Calculated properties

Q: What does DFT-r2SCAN give for the (001) surface plane of WTi3 [#63] (slab thickness = 8.8 Å)?
A: The density of electronic states g(E) within roughly 0.2 eV on either side of the Fermi level is 1.244 states/eV per atom.